SrMg2Zn2Ge2 (R-3m) / DFT (r2SCAN) / colour CIELAB (L*) 78 / colour CIELAB (a*) 4 / colour CIELAB (b*) -6 / colour CIELAB (C*) 7
SrMgIrZn2 (P4/mmm) / DFT (r2SCAN) / colour CIELAB (L*) 63 / colour CIELAB (a*) -2 / colour CIELAB (b*) -7 / colour CIELAB (C*) 7
VNi12Sn3 (P4/mmm) / DFT (r2SCAN) / colour CIELAB (L*) 85 / colour CIELAB (a*) -1 / colour CIELAB (b*) 7 / colour CIELAB (C*) 7
SrCa6Sn3N2 (Cmmm) / DFT (r2SCAN) / colour CIELAB (L*) 69 / colour CIELAB (a*) -2 / colour CIELAB (b*) 0.00 / colour CIELAB (C*) 2
PdPt (Pmmn) / DFT (r2SCAN) / colour CIELAB (L*) 88 / colour CIELAB (a*) 1 / colour CIELAB (b*) 4 / colour CIELAB (C*) 4
HfTi5C3 (C2/m) / DFT (r2SCAN) / colour CIELAB (L*) 71 / colour CIELAB (a*) -2 / colour CIELAB (b*) -1 / colour CIELAB (C*) 2
Ba3Zn2Al4 (C2/m) / DFT (r2SCAN) / colour CIELAB (L*) 75 / colour CIELAB (a*) -2 / colour CIELAB (b*) 0.00 / colour CIELAB (C*) 2
Mg2NiAu (P4/mmm) / DFT (r2SCAN) / colour CIELAB (L*) 83 / colour CIELAB (a*) -2 / colour CIELAB (b*) -7 / colour CIELAB (C*) 7